First-principles data

When a neutral Cu vacancy in CuHg2InSe4 in Cm (32-atom cell, from the pure elements) is calculated with r2SCAN+rVV10, the formation energy is 0.63 eV.
We ran DFT (LDA) on a neutral Si-on-Ni antisite in La2NiCuSi4 in Amm2 (32-atom cell, from the pure elements) (remark: doubtful: it includes the strain energy of another functional's geometry) and found that its formation energy is 1.24 eV.
We ran SOGGA on a neutral Te vacancy (site 2 of 2) in Tl2Cu2GeTe4 in Fmm2 (36-atom cell, from the pure elements) (remark: doubtful: it includes the strain energy of another functional's geometry) and found that its formation energy is 1.42 eV.
When a neutral tellurium vacancy (next to 3 Mo) in orthorhombic MoSe$_{2}$Te$_{2}$W in No. 25 (24-atom cell, chemical potentials of the pure elements) is calculated with r2SCAN+rVV10+SOC, the formation energy is 2.92 eV.